Computed values

CuCo(PO4)2 in P21/m, (10-1) surface, ending in 3 O over Co, from the bulk band edges
functional: r2SCAN
EA: 8.01 eV

Ba₅Nb₄O₁₅ in P3̄m1, no. 164, (011̄1) face, BaO₂ termination above O, from the bulk band edges
functional: r2SCAN
EA: 2.75 eV

K₃BS₃ in P2₁/c, no. 14, (101̄) face, K termination above KS, from the bulk band edges
functional: HSE06
EA: 0.11 eV

double perovskite Ba₂ScNbO₆, (110) face, a half layer of O termination above a half layer of O and Ba₂ScNbO₂, from the bulk band edges
functional: HSE06
EA: 2.89 eV

tetragonal silver tantalate, (101) face, O termination above AgTaO, from the bulk band edges
functional: r2SCAN
EA: 4.30 eV

wurtzite CdSe in P63mc, (21-30) surface, ending in CdSe over CdSe, from the bulk band edges
functional: r2SCAN+rVV10
EA: 4.90 eV
experimental value: CdSe (P63mc): electron affinity = 4.95 eV (approximate value)

calciotantite (CaTa₄O₁₁), (101̄0) face, 2 O termination above 2 O and 2 Ta, from the bulk band edges
functional: r2SCAN
EA: 3.08 eV

Ba₂CuGe₂O₇ in P4̄2₁m, no. 113, (201) face, O termination above O, O, O, Ge, Ge and Ba₂O, from the bulk band edges
functional: r2SCAN
EA: 4.83 eV

Sr₃Ga₂O₆ in I4/mmm, no. 139, (103) face, O termination above Sr, from the bulk band edges
functional: HSE06
EA: 3.19 eV

LaAu3F12 in R-3c, (10-11) surface, ending in F over F and F, from the bulk band edges
functional: HSE06
EA: 5.93 eV

C₁₄H₁₆CdN₂O₆S in C2/c, no. 15, (001) face, H termination above 2 O, from the bulk band edges
functional: HSE06
EA: 2.92 eV

strontium orthoplumbate (Sr₂PbO₄) in Pbam, no. 55, (010) face, O termination above Pb, from the bulk band edges
functional: r2SCAN
EA: 4.79 eV

Hf2N2S in Immm, (101) surface, ending in Hf over N, from the bulk band edges
functional: r2SCAN
EA: 1.58 eV

ZnBeSe₂ in Cm, no. 8, (301̄) face, Zn₂Be₂Se₃ termination above Se, from the bulk band edges
functional: HSE06
EA: 2.83 eV

AgCuIn₂Se₄ in I4̄, no. 82, (001) face, a half layer of CuIn termination above 2 Se, from the bulk band edges
functional: HSE06
EA: 4.22 eV

CaIr2P2 in P3221, (0001) surface, ending in half a plane of CaIr over P, from the bulk band edges
functional: HSE06
EA: 3.88 eV